Computed values

| crystal | system | theory | remark | result |
|---|---|---|---|---|
| CF adsorbed on a bare TiSi2 (C54) (001) slab | associative (non-dissociative) adsorption at 0.64 nm⁻² | RPBE | may include a relaxation of the slab itself; the thin slab distorts; the surface is metastable, as it has a lower form; at best metastable, as a reacted form is lower in r2SCAN+rVV10 | shortest bond from adsorbate C to surface Si 1.88 Å |
| CF2 adsorbed on bare NiSi(010), in the setting Pnma, whose b is the shortest axis | coverage 0.89 per nm², intact | rev-vdW-DF2 | the thin slab distorts; the surface is metastable, as it has a lower form; at best metastable, as a reacted form is lower in r2SCAN+rVV10; a bond of the surface opens | shortest bond from adsorbate C to surface Si 2.00 Å |
| cyclo[CH(SiI3)CHCHCHCH] ring adsorbed on Si-terminated IrSi(011) (b < a < c setting) | - | rev-vdW-DF2 | - | shortest C–Si bond length between adsorbate and surface 1.92 Å; shortest C–Ir bond length between adsorbate and surface 2.36 Å; longest I-Si bond length in the adsorbate 2.47 Å; length of the Si–C bond in the adsorbed state 1.88 Å; maximum C–C bond distance in the adsorbate 1.56 Å |
| CHCHCHCHC adsorbed on Si-terminated ZrSi2(021) (axes c < a < b) | - | rev-vdW-DF2 | - | shortest C–Si bond length between adsorbate and surface 1.86 Å; shortest C–Zr bond length between adsorbate and surface 2.47 Å; shortest H–Zr bond length between adsorbate and surface 2.23 Å; maximum C–C bond distance in the adsorbate 1.45 Å; longest C-H bond length in the adsorbate 1.12 Å |
| CH2CHCHC on a tetragonal MoSi2(110) surface terminated by both Mo and Si atoms | - | rev-vdW-DF2 | - | shortest C–Si bond length between adsorbate and surface 1.85 Å; shortest C–Mo bond length between adsorbate and surface 2.35 Å; maximum C–C bond distance in the adsorbate 1.50 Å; longest C-H bond length in the adsorbate 1.10 Å |
| cyclo[CCHCHCHCH]/CoSi2(111) adsorption system (Si-terminated surface) | - | rev-vdW-DF2 | - | shortest C–Si bond length between adsorbate and surface 1.90 Å; shortest C–Co bond length between adsorbate and surface 2.13 Å; maximum C–C bond distance in the adsorbate 1.50 Å; length of the C–H bond in the adsorbed state 1.09 Å |
| 1,3-dimethylimidazol-2-ylidene adsorbed on amorphous SiO2 with 4.1 OH per nm² | coverage 0.69 per nm², intact | r2SCAN+rVV10 | one small patch, and a learned potential made the glass; the surface is metastable, as it has a lower form; at best metastable, as a reacted form is lower in r2SCAN+rVV10 | shortest bond from adsorbate C to surface Si 1.95 Å; maximum change in C–N bond length upon adsorption -0.019 Å |
| SiClCH2CHCH2 adsorbate on NiSi2(111), Si-terminated | - | rev-vdW-DF2 | - | shortest C–Si bond length between adsorbate and surface 1.97 Å; shortest bond from adsorbate Si to surface Si 2.41 Å; shortest Si–Ni bond length between adsorbate and surface 2.45 Å; maximum C–C bond distance in the adsorbate 1.57 Å; length of the C–Si bond in the adsorbed state 1.90 Å; length of the Si–Cl bond in the adsorbed state 2.11 Å |
| CH3CH2CHC adsorbed on Si-terminated tetragonal WSi2(112) | - | rev-vdW-DF2 | - | shortest C–Si bond length between adsorbate and surface 1.86 Å; shortest C–W bond length between adsorbate and surface 2.27 Å; maximum C–C bond distance in the adsorbate 1.52 Å |
| C2H2 on CsCl-type RuSi(110) terminated by both Ru and Si | - | rev-vdW-DF2 | - | shortest C–Si bond length between adsorbate and surface 1.89 Å; shortest C–Ru bond length between adsorbate and surface 2.23 Å; length of the C–H bond in the adsorbed state 1.09 Å; C-C bond length of the adsorbed species 1.41 Å |
| CH3CHCH adsorbed on Si-terminated NbSi2(10-12) | - | rev-vdW-DF2 | - | shortest C–Si bond length between adsorbate and surface 1.85 Å; shortest C–Nb bond length between adsorbate and surface 2.46 Å; length of the C–H bond in the adsorbed state 1.10 Å; maximum C–C bond distance in the adsorbate 1.50 Å |
| chd adsorbed on Si-terminated Mo3Si(110) | chd: 1,3-cyclohexadiene | rev-vdW-DF2 | - | shortest C–Si bond length between adsorbate and surface 1.95 Å; maximum C–C bond distance in the adsorbate 1.54 Å |
| CH3CHC/PtSi(011), Si-terminated, axes b < a < c | - | rev-vdW-DF2 | the surface itself rearranges | shortest C–Si bond length between adsorbate and surface 1.91 Å; maximum C–C bond distance in the adsorbate 1.49 Å; length of the C–H bond in the adsorbed state 1.10 Å |
| CH3C(C)CH2 adsorbed on Si-terminated Mo5Si3(110) | - | rev-vdW-DF2 | - | shortest C–Si bond length between adsorbate and surface 1.92 Å; shortest C–Mo bond length between adsorbate and surface 2.11 Å; maximum C–C bond distance in the adsorbate 1.53 Å; longest C-H bond length in the adsorbate 1.11 Å |
| CH3CH2CH adsorbate on TaSi2(10-12), Si-terminated | - | rev-vdW-DF2 | - | shortest C–Si bond length between adsorbate and surface 1.91 Å; shortest C–Ta bond length between adsorbate and surface 2.54 Å; shortest H–Ta bond length between adsorbate and surface 2.10 Å; longest C-H bond length in the adsorbate 1.15 Å; maximum C–C bond distance in the adsorbate 1.55 Å |
| CCHNC adsorbed on the Co/Si-terminated CoSi(100) surface | - | rev-vdW-DF2 | - | shortest C–Si bond length between adsorbate and surface 1.83 Å; shortest C–Co bond length between adsorbate and surface 1.80 Å; C-C bond length of the adsorbed species 1.41 Å; length of the C–H bond in the adsorbed state 1.09 Å; longest C-N bond length in the adsorbate 1.40 Å |